DFT results

r²SCAN+rVV10//rev-vdW-DF2 run on Mo(110) surface reaction step MoOF4(s) + AlH3(s) → AlH3F(s) + MoOF3(s), with (s) denoting an adsorbed surface species (remark: the same calculation in rev-vdW-DF2 missed its lab check; a reactant or product has no intact minimum; further bonds break past the saddle) finished: ΔE‡ from the separately adsorbed reactants = 0.38 eV
r²SCAN+rVV10//rev-vdW-DF2 run on reaction PhEt* + O* → cyclo[C(CH2CH2)CHCHCHCHCH]* + OH* on Ru(10-15), PhEt: ethylbenzene (remark: the same calculation in rev-vdW-DF2 missed its lab check) finished: ΔE‡ from the separately adsorbed reactants = 1.59 eV